First-principles data

When tin disulfide (space group P63/mmc) is calculated with r²SCAN+rVV10, the hydrostatic bulk modulus is 18.4 GPa. In experiments on SnS2 (berndtite, P-3m1), the bulk modulus is 29 GPa (single crystal, linear P-V fit to 5 GPa, static compression). When Sr2S (space group P4/nmm) is calculated with r²SCAN+rVV10, the hydrostatic bulk modulus is 27.8 GPa. When Ti6Al2N (space group I4/mmm) is calculated with r2SCAN, the hydrostatic bulk modulus is 141 GPa. We ran r2SCAN on tungsten dinitride (space group Fd-3m) and found that its hydrostatic bulk modulus is 131 GPa. When Ba2(CO3)F2 (space group Pbcn) is calculated with r2SCAN, the hydrostatic bulk modulus is 57.1 GPa. When CuGaGeS4 (space group I-4) is calculated with r2SCAN, the hydrostatic bulk modulus is 52.4 GPa. We ran r2SCAN on Rh5PtGa4 (space group P4/mmm) and found that its hydrostatic bulk modulus is 215 GPa. When Y3In3TiTe8 (space group R-3m) is calculated with r²SCAN+rVV10, the hydrostatic bulk modulus is 30.4 GPa.